| crystal | space group | method | result |
|---|---|---|---|
| orthorhombic Rb2Ga2P2S9 | #31 | r²SCAN+rVV10 and r²SCAN | maximum longitudinal piezoelectric modulus e 0.06 C m⁻²; absolute value of the hydrostatic piezoelectric charge coefficient 0.5 pC/N; square of the maximum thickness-mode electromechanical coupling factor 0.3 %; maximum clamped-film piezoelectric constant e31,f 0.15 C m⁻²; maximum energy harvesting figure of merit 0.39 GPa |
| monoclinic HfSnSi2O7 | #5 | DFT (r2SCAN) | maximum longitudinal piezoelectric modulus e 1.71 C m⁻²; longitudinal piezoelectric d constant maximised over direction 20.5 pC/N; maximum shear piezoelectric coefficient d 52.6 pC/N; absolute value of the hydrostatic piezoelectric charge coefficient 0.7 pC/N; max. longitudinal piezo voltage constant g 53.8 mV m/N; square of the maximum thickness-mode electromechanical coupling factor 4.3 % |
| cubic ZrIrBi | #216 | DFT (r2SCAN) | maximum longitudinal piezoelectric modulus e 0.55 C m⁻²; longitudinal piezoelectric d constant maximised over direction 4.4 pC/N; maximum shear piezoelectric coefficient d 7.7 pC/N; absolute value of the hydrostatic piezoelectric charge coefficient 0.0 pC/N; max. longitudinal piezo voltage constant g 20.0 mV m/N; square of the maximum thickness-mode electromechanical coupling factor 0.6 % |
| monoclinic Sn4Se3S | #6 | r²SCAN+rVV10 and r²SCAN | maximum longitudinal piezoelectric modulus e 0.35 C m⁻²; longitudinal piezoelectric d constant maximised over direction 8.1 pC/N; maximum shear piezoelectric coefficient d 16.8 pC/N; absolute value of the hydrostatic piezoelectric charge coefficient 2.7 pC/N; max. longitudinal piezo voltage constant g 31.2 mV m/N; square of the maximum thickness-mode electromechanical coupling factor 0.8 % |
| triclinic BaBS3 | #1 | r²SCAN+rVV10 and r²SCAN | maximum longitudinal piezoelectric modulus e 0.29 C m⁻²; longitudinal piezoelectric d constant maximised over direction 14.1 pC/N; maximum shear piezoelectric coefficient d 30.8 pC/N; absolute value of the hydrostatic piezoelectric charge coefficient 2.6 pC/N; max. longitudinal piezo voltage constant g 165 mV m/N; square of the maximum thickness-mode electromechanical coupling factor 1.8 % |
| monoclinic MgZn7O8 | #8 | DFT (r2SCAN) | maximum longitudinal piezoelectric modulus e 1.32 C m⁻²; longitudinal piezoelectric d constant maximised over direction 12.6 pC/N; maximum shear piezoelectric coefficient d 17.3 pC/N; absolute value of the hydrostatic piezoelectric charge coefficient 0.4 pC/N; max. longitudinal piezo voltage constant g 120 mV m/N; square of the maximum thickness-mode electromechanical coupling factor 9.2 % |
| orthorhombic MgGaON | #29 | DFT (r2SCAN) | maximum longitudinal piezoelectric modulus e 1.23 C m⁻²; longitudinal piezoelectric d constant maximised over direction 6.5 pC/N; maximum shear piezoelectric coefficient d 9.1 pC/N; absolute value of the hydrostatic piezoelectric charge coefficient 0.2 pC/N; max. longitudinal piezo voltage constant g 77.2 mV m/N; square of the maximum thickness-mode electromechanical coupling factor 6.9 % |
| orthorhombic C3H5NO2SZn | #19 | r²SCAN+rVV10 and r²SCAN | maximum longitudinal piezoelectric modulus e 0.01 C m⁻²; longitudinal piezoelectric d constant maximised over direction 1.3 pC/N; absolute value of the hydrostatic piezoelectric charge coefficient 0.0 pC/N; max. longitudinal piezo voltage constant g 25.9 mV m/N; square of the maximum thickness-mode electromechanical coupling factor 0.0 %; maximum thickness-shear electromechanical coupling coefficient k² 0.6 % |
| hexagonal LiCdBO3 | - | DFT (r2SCAN) | maximum longitudinal piezoelectric modulus e 0.51 C m⁻²; longitudinal piezoelectric d constant maximised over direction 4.4 pC/N; maximum shear piezoelectric coefficient d 8.9 pC/N; absolute value of the hydrostatic piezoelectric charge coefficient 0.0 pC/N; max. longitudinal piezo voltage constant g 64.5 mV m/N; square of the maximum thickness-mode electromechanical coupling factor 2.1 % |
| monoclinic In2AlAsSe3 | #8 | r²SCAN+rVV10 and r²SCAN | maximum longitudinal piezoelectric modulus e 0.32 C m⁻²; longitudinal piezoelectric d constant maximised over direction 6.6 pC/N; maximum shear piezoelectric coefficient d 13.4 pC/N; absolute value of the hydrostatic piezoelectric charge coefficient 4.7 pC/N; max. longitudinal piezo voltage constant g 66.8 mV m/N; square of the maximum thickness-mode electromechanical coupling factor 1.8 % |
| Sc2VO4(AsO4) | I-4m2 | DFT (r2SCAN) | maximum longitudinal piezoelectric modulus e 0.03 C m⁻²; longitudinal piezoelectric d constant maximised over direction 0.3 pC/N; maximum shear piezoelectric coefficient d 3.3 pC/N; absolute value of the hydrostatic piezoelectric charge coefficient 0.0 pC/N; max. longitudinal piezo voltage constant g 2.3 mV m/N; square of the maximum thickness-mode electromechanical coupling factor 0.0 % |
| AgInSeS | Cc | r²SCAN+rVV10 and r²SCAN | maximum longitudinal piezoelectric modulus e 0.42 C m⁻²; longitudinal piezoelectric d constant maximised over direction 10.9 pC/N; maximum shear piezoelectric coefficient d 24.0 pC/N; max. longitudinal piezo voltage constant g 110 mV m/N; square of the maximum thickness-mode electromechanical coupling factor 2.4 %; maximum thickness-shear electromechanical coupling coefficient k² 6.3 % |